First-principles data

α-AlF₃(011̄2) plus one AlF₃ unit, reaction Al* + 3 F* + 2 PMe3(g) → AlF3(PMe3)2(g) at the added Al atom (originally bonded to 5 F), 1.92 nm² supercell by ωB97M-V//r²SCAN+rVV10 (remark: not checked against measurements) => overall reaction energy per atom removed 1.20 eV